DFT results

MgCoCuO$_4$ [Imma] by GGA-PBEsol -> density of states within about 0.4 eV of the Fermi level 0.584 states/eV per atom, spin polarisation near the Fermi level -8.93 %, largest spin moment on one atom 0.373 μB
La$_2$MnIr$_3$P$_4$ [P-4m2] by mBEEF -> density of states within about 0.4 eV of the Fermi level 0.464 states/eV per atom
Hf$_3$AlN [Cmcm], Se on the N site, 1 in 6 by r²SCAN -> density of states within about 0.4 eV of the Fermi level 0.442 states/eV per atom
Nb$_3$Si$_2$ [P4/mbm] by TASK (remark: doubtful: the average over energy may be far from the value at the Fermi level itself, and can even change the other way) -> density of states within about 0.4 eV of the Fermi level 0.505 states/eV per atom
Cr2Hf2C3 [P-1], Mn substituting for Cr, 1 in 10 by GGA-PBEsol -> density of states within about 0.4 eV of the Fermi level 0.567 states/eV per atom, spin polarisation near the Fermi level -0.49 %, net spin moment of the cell 0.578 μB, largest spin moment on one atom 0.512 μB
MgIrAgIn [F-43m], neutral Ir vacancy, 32-atom cell by GGA-PBEsol -> density of states within about 0.4 eV of the Fermi level 0.359 states/eV per atom
LaAg$_2$Sn$_2$ [I4/mmm] by GGA-PBEsol -> density of states within about 0.4 eV of the Fermi level 0.292 states/eV per atom
Ti$_4$CP$_2$N [P-3m1], S on the P site, 1 in 8 by r2SCAN+SOC -> density of states within about 0.4 eV of the Fermi level 0.375 states/eV per atom